DFT results

AlB7N6P2 in Pm, No. 6 by PBE+D3(BJ) => computed band gap 0.00 eV
zirconium ditelluride in Cmce, No. 64 by r2SCAN+rVV10 => computed band gap 0.00 eV
simple cubic Bi in Pm-3m, at 0.5 GPa by r2SCAN => computed band gap 0.00 eV; vs experiment: Bi (phase not stated): band gap 0.8 eV (monolayer, planar honeycomb bonded to SiC(0001), topologically nontrivial gap)
tetrataenite (FeNi), P = 10 GPa by WC => computed band gap 0.00 eV
ordered Cd0.5Zn0.5MoO4 in P2, No. 3, under biaxial strain of +0.8% in the (100) plane by PBE0@PBE => computed band gap 4.72 eV
CdSn2O5 in Cmcm, -4.5% biaxial strain in the (001) plane by PBE0 => computed band gap 2.98 eV
K2NbBiO6 in R3, No. 146 by PBEsol => computed band gap 1.30 eV
3C-gallium phosphide by HSE06@PBE => computed band gap 2.31 eV; vs experiment: band gap 2.25 eV (zincblende, indirect)
ordered InSe0.5S0.5, sheet, uniaxially strained in-plane by +4%, normal to a shortest lattice vector by PBE0@PBE => computed band gap 2.93 eV
La2SSe2 in P-6m2 by PBE => computed band gap 1.29 eV
Zn3O4 in Fd-3m, No. 227, under biaxial strain of +1.2% in the (111) plane by RPBE => computed band gap 0.00 eV
BaPt2S3 in P4_12_12, No. 92 by HSE06@PBE => computed band gap 1.94 eV
NiHfF6 in Fm-3m, No. 225 by PBEsol => computed band gap 1.42 eV
ordered W0.5Mo0.5S1.5Se0.5 in Cm, No. 8 by HSE06@PBE => computed band gap 1.32 eV
CaZnPt2F12 in P-1 by AM05 => computed band gap 2.15 eV
Rb4SnO4 in P-1, No. 2 by PBEsol0 => computed band gap 4.32 eV